DFT results

amorphous Al0.46Hf0.3Si0.24O1.77 by r2SCAN with HSE06's shift (remark: a learned potential made the glass) -> calculated E_g (Tauc) 6.03 eV, n at 633 nm 1.768